Simulation summary

DFT-r2SCAN run on N_O in amorphous Ga-Zn oxide (Ga:Zn = 1:5), charge 0, with N bonded to Ga at 1.87 Å, Ga at 1.89 Å, Zn at 1.95 Å (remark: a learned potential made the glass) finished: Bader partial charge on that nitrogen = -1.20 e